a shorted capacitor of polar (Pca21) Hf0.5Zr0.5O2 (001) between N-ended TiN(111) electrodes, 8 cation planes thick, ordered alloy, rock-salt TiN strained to fit the film, abrupt single-domain model, polarization counted from cubic fluorite, with 1/2 O added and 1/2 H added for each outermost cation at its top interface, polarized toward the top interface; LDA on r2SCAN+rVV10 geometries (remark: not checked against measurements; an electrode reconstructed; an electrode reconstructed in the reference capacitor; includes any change in the interface's reconstruction); energy change from the stoichiometric interface (relative to O2 and H2 at 0 K, uncorrected) -2.91 eV per OH added